Computed values

Task: estimate the optB88-vdW//r²SCAN+rVV10 result for the reaction Mo(cht)(CO)3 → C10H7MoO3* + H* (by C-H scission, on the surface's metal atoms; Mo(cht)(CO)3 = tricarbonyl(cycloheptatriene)molybdenum) at a full inhibitor layer of ethanol (bound by EtOH → C2H5O* + ½ H2; 6.7 per nm²), less one molecule per cell, on bare TiN(100) slab (1.78 nm² supercell) (remark: not checked against measurements; a product has no bond to the surface, and might desorb).
Answer: ΔE_rxn (separated reactants → adsorbed products) 0.67 eV

Task: estimate the transition-state theory on ωB97M-V//r²SCAN+rVV10 result for the reaction Cl* + MoO2Cl2 → MoO2Cl3* (bound by one of its O in the place of that Cl) on Cl-covered m-HfO₂(1̄11) (terminal: 2.3 nm⁻², bridging: 6.9 nm⁻²) (A = 1.31 nm², P = 10 Pa) (remark: r2SCAN+rVV10 missed its lab check on sticking probabilities; includes the strain of a crowded layer).
Answer: Arrhenius activation energy of the surface reaction starting from the adsorbed state at 250 °C 0.65 eV, log10(k/s⁻¹) from the adsorbed state at 250 °C 5.2, log10(k_−1/s⁻¹) for the reverse step at 250 °C 7.9 and log10 of forward reaction events per site per second at 250 °C, disregarding the reverse reaction -3.2

Task: estimate the r²SCAN+rVV10 result for the reaction Ru(acac)2(CO)2 → Ru(acac)2(CO)* + CO* (Ru(acac)2(CO)2 = bis(acetylacetonato)dicarbonylruthenium) at a full inhibitor layer of acetylacetone (enol) (bound by Hacac → C5H7O2* + ½ H2; 2.5 per nm²), less one molecule per cell, on Ru(0001) (clean surface) (1.57 nm² supercell) (remark: not checked against measurements).
Answer: apparent barrier (transition state vs. separated reactants) -1.57 eV, activation barrier from the adsorbed state 0.41 eV, increase in TS energy caused by the inhibitor, relative to the uninhibited surface, each at its best site 2.25 eV and ΔE_rxn (separated reactants → adsorbed products) -1.70 eV

Q: What does r²SCAN+rVV10 give for the reaction [C2H3O2]* + WF6 → F* + [C2H3O2]WF5* at a full inhibitor layer of acetic acid (bound by AcOH → C2H3O2* + ½ H2; 7.4 per nm²) on W(110) (clean surface) (1.48 nm² supercell) (remark: not checked against measurements; a higher saddle may lie on the way; its electronic state is in doubt)?
A: The apparent barrier (transition state vs. separated reactants) is 2.04 eV.

Q: What does transition-state theory on r²SCAN+rVV10 give for HfCl4 adsorbed on a full inhibitor layer of thiophene (bound by thiophene → C4H3S* + ½ H2; 4.7 per nm²), less one molecule per cell, on bare Cu(111) (1.48 nm² cell, gas at 10 Pa) (remark: not checked against measurements; the inhibitors move aside, over an unknown barrier; with estimated vibrations)?
A: The log10 of the equilibrium fractional coverage by the intact molecule at 250 °C, ignoring reactions is -7.4.

Task: estimate the optB88-vdW//r²SCAN+rVV10 result for the reaction Hf(NMe2)4 → C8H23HfN4* + H* (by C-H scission; Hf(NMe2)4 = tetrakis(dimethylamido)hafnium) at a full inhibitor layer of butanal (bound by butanal → C4H7O* + ½ H2; 6.1 per nm²), less one molecule per cell, on Co(0001) (clean surface) (1.47 nm² supercell) (remark: not checked against measurements; a product has no bond to the surface, and might desorb; the inhibitors move aside, over an unknown barrier; the reference layer relaxed to a lower form).
Answer: ΔE_rxn (separated reactants → adsorbed products) 0.09 eV

Task: estimate the r²SCAN+rVV10 result for the reaction [C8H17O3P]H* + MoO2Cl2 → [C8H17O3P]MoOCl2(OH)* at a full inhibitor layer of octylphosphonic acid (bound by OctPO3H2 → PC8H18O3* + ½ H2; 5.9 per nm²), less one molecule per cell, on Mo(110) (clean surface) (1.54 nm² supercell) (remark: an unconfirmed saddle; other bonds change too; the reference layer relaxed to a lower form).
Answer: net Bader charge of the reacting H atom at the TS 0.66 e and net Bader charge of the reacting Mo atom at the TS 2.11 e

Q: What does transition-state theory on rev-vdW-DF2//r²SCAN+rVV10 give for the reaction Ru(EtCp)2 → C14H17Ru* + H* (by C-H scission; Ru(EtCp)2 = bis(ethylcyclopentadienyl)ruthenium) at a full inhibitor layer of butanethiol (bound by BuSH → C4H9S* + H*; 4.4 per nm²) on adsorbate-free (010) face of NiSi (Miller indices referred to the Pnma cell with b shortest) (A = 1.13 nm², P = 10 Pa) (remark: not checked against measurements; a surface atom is drawn up, over an unknown barrier; from a constrained structure, not a true saddle; the final products' energy is unknown; the slab has a lower form; with estimated vibrations)?
A: The log10(net TOF / s⁻¹) at 150 °C, without competing reactions is -42.2, the log10(net TOF / s⁻¹) at 250 °C, without competing reactions is -34.4 and the log10(net TOF / s⁻¹) at 350 °C, without competing reactions is -29.1.

Task: estimate the transition-state theory on ωB97M-V//r²SCAN+rVV10 result for the reaction N-H* + Ru(PhEt)(Et-chd) → N-Ru(Et-chd)(PhEt·H)* (Ru(PhEt)(Et-chd) = (1-ethyl-1,4-cyclohexadiene)(ethylbenzene)ruthenium) on amorphous Si₃N₄ surface with 4.3 F atoms and 4.3 NH groups per nm² (A = 1.16 nm², P = 10 Pa) (remark: r2SCAN+rVV10 missed its lab check on sticking probabilities; a higher saddle may lie on the way; a lower path may exist; crowded by its periodic images; its edge-sharing tetrahedra may be unusually reactive; one patch of a glass that a learned potential made; the slab has a lower form; with estimated vibrations).
Answer: log10(k/s⁻¹) from the adsorbed state at 250 °C -12.5

Q: What does ωB97M-V//r²SCAN+rVV10 give for H2 adsorbed on a full inhibitor layer of butyl(dimethylamino)dimethylsilane (bound by SiMe2(nBu)(NMe2) + H* → SiC6H15* + C2H7N; 2.1 per nm²) on amorphous SiO₂ with 4.1 OH/nm² (1.45 nm² supercell) (remark: r2SCAN+rVV10 missed its lab check on layers' densities and losses; one patch of a glass that a learned potential made; the slab has a lower form)?
A: The ΔE_ads for the molecularly adsorbed state (negative = stable) is -0.07 eV.

Task: estimate the transition-state theory on HSE06-D3(BJ)//r²SCAN+rVV10 result for the reaction O-H* + Ru(acac)2(CO)2 → O-Ru(acac)(CO)2* + Hacac (Ru(acac)2(CO)2 = bis(acetylacetonato)dicarbonylruthenium) on amorphous Al2O3 with 7.2 OH per nm² (2.22 nm² cell, gas at 10 Pa) (remark: r2SCAN+rVV10 missed its lab check on sticking probabilities; one patch of a glass that a learned potential made; the slab has a lower form).
Answer: Arrhenius activation energy of the surface reaction starting from the adsorbed state at 250 °C 1.66 eV, log10(k/s⁻¹) from the adsorbed state at 250 °C -1.8, log10(k_−1/s⁻¹) for the reverse step at 250 °C 7.1 and lg of the reactive collision probability at the surface at 250 °C -9.4

Task: estimate the rev-vdW-DF2//r²SCAN+rVV10 result for the reaction O-H* + Ru(cymene)(chd) → O-Ru(chd)(cymene·H)* (Ru(cymene)(chd) = (1,3-cyclohexadiene)(p-cymene)ruthenium) on amorphous MoO3 with 4.1 OH per nm² (a model of molybdenum's native oxide) (1.46 nm² cell) (remark: not checked against measurements; a structure isn't fully relaxed; one patch of a glass that a learned potential made).
Answer: annealed-surface reaction energy, separated reactants to adsorbed products -0.77 eV